PbCdS$_{2}$(100) surface (space group Pmn2$_{1}$), 5.8 Å film by DFT (PBEsol) → ionization potential 5.01 eV
Cu$_{3}$PTe$_{4}$ (space group I-42m), Cd$_{\mathrm{Cu}}$ center (site 1 of 2), 1 in 12 by r2SCAN meta-GGA → unit cell dimension a 6.000 Å, c 11.68 Å, average bond length at the dopant site (4 nearest neighbors) 2.826 Å, ΔV$_{atom}$/V$_{atom}$ 2.744 %